When indium at the niobium position (InNb) in rhombohedral potassium niobate (1 in 7) is calculated with WC (remark: doubtful: it includes the strain energy of another functional's geometry), the substitutional energy is 8.00 eV.

When the (100) facet of MoCoNi₂ (I4/mmm) (5.2 Å film) is calculated with PET-OMat-S (machine-learned potential), the E_surf is 2.80 J m-2.

When half-Heusler TiIrAs is calculated with GW (G₀W₀@r2SCAN), the calculated maximum gap around the Fermi energy is 0.938 eV and the calculated E_LUMO − E_HOMO is 0.938 eV.

When germanium at the nitrogen position (GeN) in ZnCN₂ (zinc cyanamide) (C2) (1 in 16) is calculated with r2SCAN meta-GGA, the cell spin magnetic moment is 1 μ_B and the max. atomic spin moment m_s is 0.113 μ_B.

When the (100) surface of Mg2Zn3Se5 (I-4m2) (4.1 Å film) is calculated with r2SCAN+D3(BJ)-ATM (remark: doubtful: it includes the strain energy of another functional's geometry), the E_surf is 0.47 J m-2.

When Si substituting for P (site 2 of 2) in Al3P2As (P21) (1 in 16) is calculated with DFT-LDA (remark: doubtful), the cell spin magnetic moment is 0.247 μ_B and the max. atomic spin moment m_s is 0.094 μ_B.

When the (100) surface of Ca3RhCu (Pmmn) (12.6 Å film) is calculated with HSE06 hybrid DFT (remark: doubtful: it includes the strain energy of another functional's geometry), the E_surf is 0.79 J m-2.

We ran r2SCAN+D3(BJ)-ATM on a sheet of Hf3S2SeTe3 (Cm) (2 layers) (remark: doubtful) and found that its WF is 4.86 eV.

When antimony at the tin position (SbSn) (next to 4 Ag, 2 Cu and 8 Ni) in Ni₈AgCu₃Sn₄ (P4/mmm) (1 in 8) is calculated with r2SCAN meta-GGA, the a is 4.248 Å, the lattice parameter c is 11.80 Å, the average distance from the impurity site to the 14 nearest atoms is 2.797 Å and the per-atom volume change ΔV/V_0 is 0.104 %.

We ran r2SCAN meta-GGA on a neutral phosphorus monovacancy (VP) (next to 7 Mg) in CaMg₅P₄ (P3̄m1) (40-atom cell) and found that its calculated E_LUMO − E_HOMO is 0.000 eV.

When Te substituting for Br in Zr2BrCl5 (Amm2) (1 in 4) is calculated with HSE06+D3(BJ) (remark: doubtful: a missing or small moment may come from starting with too little spin, or none), the calculated E_LUMO − E_HOMO is 0.000 eV.

When the (100) facet of FeCoHfSi₂ (I4̄m2) (3.8 Å film) is calculated with HISS (remark: doubtful: it includes the strain energy of another functional's geometry), the E_surf is 1.70 J m-2.

When the (001) facet of KHgS (C2/m) (14.2 Å film) is calculated with PET-OMAD-S (machine-learned potential), the E_surf is 0.16 J m-2.

When the (100) facet of Ta₂Si (ditantalum silicide) (Pnma) (10.1 Å film) is calculated with MS-PBEl, the WF is 3.61 eV.

When carbon at the nitrogen position (CN) in ordered Sc₁.₅Al₀.₅N (P6₃/mmc) (1 in 16) is calculated with r2SCAN meta-GGA, the electronic DOS in a window of about ±0.4 eV centered on the Fermi energy is 0.329 states/eV per atom.

When BaRh₂P₂ (I4/mmm) is calculated with r2SCAN meta-GGA, the electronic DOS in a window of about ±0.4 eV centered on the Fermi energy is 0.653 states/eV per atom.